First-principles data

BiIn2Au2Sb (P-4m2) / HSE06 / density of states within about 0.2 eV of the Fermi level: 0.306 states/eV per atom